First-principles data

GFN1-xTB (tight binding) run on orthorhombic SnSi3 (Pmma, no. 51) finished: volume per atom = 24.3 Å³ per atom
DFT (PBEsol) run on tetragonal Cr2Pt4NiPd (I4/mmm, no. 139) finished: E_form = -0.18 eV/atom
WC run on trigonal tristrontium diarsenide (P-3m1, no. 164) (remark: doubtful: it relaxed to a cell whose proportions differ from the given one's by over 8%) finished: electron effective mass m* = 0.15 m₀
HSE06+D3(BJ) run on monoclinic HfTeSe (C2/m, no. 12), -0.75% isotropic strain within the (100) plane (remark: doubtful) finished: calculated energy band gap = 0.25 eV
rMS-RPBEl run on tetragonal MgAg2SnSe4 (I-42m, no. 121) finished: E_form = -0.43 eV/atom
DFT (LDA) run on CsNaNb2O6 (Pm) finished: ε∞ (isotropic average) = 4.356, long-wavelength index of refraction (isotropic average) = 2.087
DFT (r2SCAN) run on tetragonal ScGaO2Se (P4mm, no. 99) finished: volume per atom = 15.1 Å³ per atom
DD-RSH-CAM run on KTlI2 (R3m), +4.5% uniaxial strain along [11-20] finished: calculated Eg (direct) = 4.510 eV
hybrid DFT (HSE06) run on Ni3In2Se2 (R-3m), at 16 GPa (remark: without LO-TO splitting) finished: maximum zone-center phonon frequency (no LO-TO splitting) = 399 cm⁻¹
SevenNet-l3i5 (machine-learned potential) run on Sc2Ru3Ir (R-3m) finished: volume per atom = 16.6 Å³ per atom
hybrid DFT (HSE06) run on monoclinic CoAgTe4 (P2/m, no. 10), P = 0.5 GPa finished: lowest optical phonon frequency at Γ (imaginary shown as negative) = 61.04 cm⁻¹
hybrid DFT (HSE06) run on orthorhombic SrCuInS3 (Cmcm, no. 63) finished: calculated energy band gap = 1.60 eV